First-principles data

formula & symmetry & theory & remark & result \\
\hline
tetragonal Ba$_{2}$MgZn$_{3}$Ga$_{4}$ & P$\bar{4}$m2 & DFT-r2SCAN & - & 400–700 nm absorption cross section per volume of a sphere in water in the small-particle limit 17 μm²/μm³; 700–1350 nm absorption cross section per volume of a sphere in water in the small-particle limit 6.8 μm²/μm³ \\
La3Si2O7Cl3 & P21 & DFT-r2SCAN & - & C44 47.0 GPa; C55 48.2 GPa; C66 40.5 GPa; C15 2.5 GPa; C25 -3.4 GPa; C35 -1.3 GPa \\
monoclinic Ba$_{2}$Mg$_{2}$Zn$_{3}$ & C2/m & DFT-r2SCAN & metallic, and in good metals electrons carry most of the heat & B/G 1.78; longitudinal speed of sound 3.18 km/s; transverse speed of sound 1.80 km/s; average elastic wave velocity v$_{m}$ 2.00 km/s; Debye temperature T$_{D}$ 201 K; minimum lattice contribution to the thermal conductivity 0.43 W/m·K \\
orthorhombic CaRhGe$_{2}$ & Cmcm & DFT-r2SCAN & - & absorptive part of the interband relative permittivity at 3 eV 9.9; absorptive part of the interband relative permittivity at 5 eV 8.6 \\